Calculations on the gas-phase electron-impact dissociative ionization C2F5 + e⁻ → F⁺ + CF3CF + 2e⁻ (parent molecule: pentafluoroethyl radical) with CCSD(T)//ωB97X-D3(BJ) (remark: not checked against measurements) yield a thermochemical threshold energy at 0 K of 22.02 eV.
With HSE06 on r²SCAN geometries, we obtain for a Ga atom (bonded to 4 O; 3.08 Å from the defect) at an O vacancy holding one H (charge -1; as H on metal; the missing O was bonded to 1 In and 2 Ga; nearest metals In at 1.6 Å, Ga at 1.7 Å, Ga at 2.0 Å, Zn at 3.4 Å and In at 3.8 Å) in amorphous multicomponent oxide with In, Ga and Zn cations in a mole ratio of 1:2:1 (remark: such values missed their lab check; a learned potential made the glass; metals trap two of the electrons, and in HSE06 such forms are almost never as stable as charge +1) a quadrupole coupling C_Q of ⁷¹Ga of -19.2 MHz.
Calculations on anatase (TiO2)_8 containing 4 substitutional Zr at Ti positions (one quasi-random cell, stress-free, space group P21) with DD-PBE0 on r²SCAN+rVV10 geometries (remark: not checked against measurements) yield a calculated band gap of 4.03 eV.
With r2SCAN, we obtain for the nitrogen interstitial in monoclinic hafnium oxide (charge +3) (remark: such values missed their lab check) an initial-state O 1s binding-energy shift from the perfect crystal (one atom 2.9 Å from the defect's centre) of 0.56 eV, an initial-state O 1s binding-energy shift from the perfect crystal (one atom 3.1 Å from the defect's centre, the lower in value of 2 sorts there) of 0.70 eV, an initial-state O 1s binding-energy shift from the perfect crystal (one atom 3.1 Å from the defect's centre, the higher in value of 2 sorts there) of 1.01 eV, an initial-state O 1s binding-energy shift from the perfect crystal (one atom 3.2 Å from the defect's centre) of 0.85 eV, an initial-state O 1s binding-energy shift from the perfect crystal (one atom 3.3 Å from the defect's centre) of 0.99 eV and an initial-state O 1s binding-energy shift from the perfect crystal (one atom 4.2 Å from the defect's centre) of 0.95 eV.